According to HSE06, Rb2KMnF6 (space group I4/m) has a max abs(m) in Mn atomic spheres of 3.30 μ_B. At the HSE06 level, Li2 Nb1 O8 P2 (space group Pnnm, #58) shows a max abs(m) in Nb atomic spheres of 0.49 μ_B.